Crystal  Symmetry  Theory  Result
HgAu2Se2  C2/m  r²SCAN+rVV10  V_zz at the Hg nucleus -56.3 ×10²¹ V/m²; asymmetry parameter of the electric field gradient at Hg 0.25; absolute value of the nuclear quadrupole coupling constant of mercury 527 MHz; highest nuclear quadrupole resonance frequency of mercury 266 MHz; V_zz at the Au nucleus -48.6 ×10²¹ V/m²; asymmetry parameter of the electric field gradient at Au 0.11
Mg3PdPt  Cmcm, no. 63  DFT-r2SCAN  V_zz at the Pd nucleus -0.44 ×10²¹ V/m²; absolute value of the nuclear quadrupole coupling constant of palladium 7.09 MHz; highest nuclear quadrupole resonance frequency of palladium 2.13 MHz; V_zz at the Pt nucleus -4.26 ×10²¹ V/m²; asymmetry parameter of the electric field gradient at Pt 0.04
La2Pd6AuB  C2/m  DFT-r2SCAN  V_zz at the La nucleus 3.68 ×10²¹ V/m²; asymmetry parameter of the electric field gradient at La 0.49; absolute value of the nuclear quadrupole coupling constant of lanthanum 18.4 MHz; highest nuclear quadrupole resonance frequency of lanthanum 3.83 MHz; V_zz at the Au nucleus -39.7 ×10²¹ V/m²; asymmetry parameter of the electric field gradient at Au 0.16
IrSn3Ge  C2/m, no. 12  DFT-r2SCAN  V_zz at the Ir nucleus -7.27 ×10²¹ V/m²; asymmetry parameter of the electric field gradient at Ir 0.29; absolute value of the nuclear quadrupole coupling constant of iridium 143 MHz; highest nuclear quadrupole resonance frequency of iridium 72.7 MHz
Sc6Ni5Ir  Cmmm, no. 65  DFT-r2SCAN  V_zz at the Ir nucleus -0.52 ×10²¹ V/m²; asymmetry parameter of the electric field gradient at Ir 0.44; absolute value of the nuclear quadrupole coupling constant of iridium 10.2 MHz; highest nuclear quadrupole resonance frequency of iridium 5.25 MHz
Nb2FePt  P4/mmm  DFT-r2SCAN  V_zz at the Pt nucleus -4.91 ×10²¹ V/m²; asymmetry parameter of the electric field gradient at Pt 0.00
Pt2AgSn  P4/mmm, no. 123  DFT-r2SCAN  V_zz at the Pt nucleus -15.5 ×10²¹ V/m²; asymmetry parameter of the electric field gradient at Pt 0.57
RuIrZn  I4mm, no. 107  DFT-r2SCAN  V_zz at the Ir nucleus 0.84 ×10²¹ V/m²; asymmetry parameter of the electric field gradient at Ir 0.00